{"compound": "baddeleyite-type HfO₂", "system": "F–Ti complex (FO–TiHf), charge -1, spin 1, on the O site with 3 Hf at a mean 2.08 Å, about C1 symmetry, nucleus: Hf with 7 O at 2.07 to 2.27 Å, 3.31 Å from the atom with the most spin", "method": "HSE06", "remark": "hardly checked against measurements for such a metal; the isotropic part lacks core polarization", "principal ¹⁷⁷Hf hyperfine value (smallest in size) [MHz]": 2.80, "principal ¹⁷⁷Hf hyperfine value (middle in size) [MHz]": 2.93, "principal ¹⁷⁷Hf hyperfine value (largest in size) [MHz]": 3.00}